With DD-PBE0 on HSE06 geometries, we obtain for a defect pair of Mg incorporated on the Ga sublattice and Zn incorporated on the Ga sublattice (Mg_{Ga}–Zn_{Ga}) in GaN (charge -1, spin 1/2, about C1 symmetry, nucleus: N with 3 Ga at 1.92 to 1.94 Å and 1 Zn at 2.01 Å, 3.15 Å from the atom with the most spin) an isotropic ¹⁴N hyperfine coupling a of 9.93 MHz, an axial ¹⁴N hyperfine coupling b (A∥ = a + 2b) of 7.07 MHz, a quadrupole coupling eQVzz/h of ¹⁴N of 0.67 MHz and a net spin on the atom (in its Voronoi cell) of 0.136 electrons.

Calculations on an O atom (bonded to 3 Ga at 1.88 to 1.89 Å) (the lower in coupling of 2 such) in amorphous Ga-Zn mixed oxide with a molar Ga-to-Zn ratio of 5:1 (undefected host, quenched structure no. 6) with LAK on r2SCAN geometries (remark: such values missed their lab check; a learned potential made the glass) yield a quadrupole coupling C_Q of ¹⁷O of 5.36 MHz.

Calculations on originally adsorbate-free β-Si3N4(10-10) following uptake of 3.0 H atoms nm⁻² (in-plane supercell area: 1.32 nm2) with r2SCAN+rVV10 (remark: a rebuilt layer, which a real surface needn't reach) yield a number of broken back bonds in the cell of 3.

With r2SCAN on HSE06 geometries, we obtain for Sr on Hf's site next to Ta on Hf's site in monoclinic HfO2 (P21/c) (charge 0, spin 1/2, about C1 symmetry, nucleus: Sr with 7 O at 2.32 to 2.47 Å, part of the defect, 2.37 Å from the atom with the most spin) (remark: the sign means little, as η is near 1) a quadrupole coupling eQVzz/h of ⁸⁷Sr of 70.7 MHz.

With r2SCAN+rVV10, we obtain for a polar Pca2_1 Hf0.5Zr0.5O2(001) slab between the Ti faces of two TiC(111) electrodes shorted together (8 cation planes thick, ordered alloy, rock-salt TiC strained to fit the film, abrupt single-domain model, polarization counted from cubic fluorite, polarized from bottom to top, with one O moved from the film's outermost layer into the electrode at the bottom interface, one per 79 Å², neutral cell) (remark: this method missed its lab check; an electrode reconstructed; the defect may be spread over several sites; the film became distorted at an interface) an energy to move that O into the electrode of 1.01 eV.

Calculations on a single W adatom on Ta(110) with Cu in a quarter of its top layer with transition-state theory on r2SCAN+rVV10 (remark: not checked against measurements; the added element's arrangement is assumed; the prefactor is assumed, and may be tenfold off) yield a rate per path of exchange with a surface atom (25 °C) of 390000 s⁻¹, a rate per path of exchange with a surface atom (100 °C) of 9.7e+06 s⁻¹, a rate per path of exchange with a surface atom (250 °C) of 3.8e+08 s⁻¹ and a rate per path of exchange with a surface atom (400 °C) of 2.9e+09 s⁻¹.

With RPBE on rescaled r2SCAN geometries, we obtain for the substitutional Mn-F pair (both on Cu sites) in Cu (Fm-3m) (cell with 108 lattice sites, actual separation 2.01 Å, nominal site separation 2.53 Å, 4 mutual host neighbours) (remark: the same calculation in r2SCAN missed its lab check on indium's pairs in Cu and Ag) a binding energy (positive if they attract) of 0.280 eV.

Calculations on gaseous Pd(allyl)2 (name: bis(allyl)palladium) with CCSD(T)//ωB97X-D3(BJ) (remark: not checked against measurements) yield a vertical ionization energy of 7.74 eV and an adiabatic ionization energy of 7.43 eV.

Calculations on deposition of solid W from gaseous W(CO)6 and CH3CH2OH by W(CO)6 + 4 CH3CH2OH → W + 6 CH3CHO + 2 CO2, with all other species gaseous with CCSD(T) with measured sublimation enthalpies yield a reaction enthalpy at 298 K of 1.14 eV.

Calculations on the transition state of the gas-phase oxidative addition Pt(acac)2 + CH3OH → PtH(CH3O)(acac)2 (singlet path; acac: acetylacetonate) with ωB97X-D3(BJ) yield a magnitude of the imaginary frequency of 1291 cm-1 and a total Hirshfeld charge on the first reactant's atoms of 0.08 e.

Calculations on interstitially incorporated C close to where the Al2O3 film meets the 4H-SiC(0001) substrate (3.1 Å into the amorphous Al2O3 from interface 1, the Si face, (0001), of 4H-SiC against Al2O3, bonded to 1 Al + 2 O at charge +2, bonded to 4 Al at charge -4) with DFT-HSE06 (remark: one site in one model; a metastable level; this method missed its lab check) yield a transition level above valence band of 4H-SiC (0/-1) of 1.85 eV, a transition level below conduction band of 4H-SiC (0/-1) of 1.28 eV, a transition level above valence band of amorphous Al2O3 (0/-1) of 3.75 eV and a transition level below conduction band of amorphous Al2O3 (0/-1) of 1.69 eV.

Calculations on the gas-phase dissociative electron attachment e⁻ + SiPhCl2 → SiCl2 + Ph⁻ with CCSD(T)//ωB97X-D3(BJ) (remark: not checked against measurements) yield a thermochemical threshold energy at 0 K of 1.36 eV.